Simulation summary

## RhPt2Mo4Nb (P-4m2)
r2SCAN+SOC results
volume: 15.7 Å³ per atom